Computed values

Formula; Space group; Case; Theory; Average DOS within approximately ±0.4 eV of the Fermi level [states/eV per atom]
tetragonal CaIr4Zn8; I4/mmm; neutral point defect V_Zn (next to 1 Ca, 4 Ir and 5 Zn), periodic cell with 26 atoms; r²SCAN+SOC; 0.396
monoclinic NiPd2Si4; C2/m; -; revTPSS; 0.315
cubic ScZr3O; Pm-3m; -; DFT-PBEsol; 0.948
orthorhombic Zr5Ga2Sb; Fmmm; point defect Sn_Sb, substitution level 1/4; optB88-vdW; 1.178
hexagonal MgRh6SiAs3; P-6m2; neutral point defect Mg_As, periodic cell with 33 atoms; DFT-r2SCAN; 0.424
rhombohedral ordered Hf1.875Ti0.125Ir; R-3m; -; DFT-r2SCAN; 0.806
tetragonal Ni10AlGaAs2; I4/mmm; -; DFT (LDA); 0.411
trigonal Ti2CN; P3m1; -; HSEsol; 0.232